DFT results

tin-containing Σ = 13 (431)[1̄11] symmetrical tilt boundary in body-centred cubic Mo, with 0.99 solute atoms per square nanometre by GGA-PBEsol (remark: the same calculation in r2SCAN missed its lab check) -> segregation energy from its most stable site in bulk Mo (negative if bound) (most stable site) -0.75 eV